Calculated properties

formula & system & theory & remark & quadrupole coupling C_Q of ²H [MHz] & field-gradient asymmetry η \\
\hline
non-crystalline InGaZnO$_{4}$ & H atom (neighbours Zn at 1.63 Å (which has 3 O), Ga at 1.68 Å (4 O); nearest O at 2.49 and 2.50 Å) at an O vacancy holding two H (charge 0; as two H on metals; the missing O was bonded to 2 Ga and 1 Zn; nearest metals Ga at 1.9 Å, Zn at 2.1 Å, Ga at 2.5 Å, Ga at 3.1 Å and Zn at 3.4 Å) & r2SCAN & such values missed their lab check, which had only other elements; a learned potential made the glass & 0.079 & 0.34 \\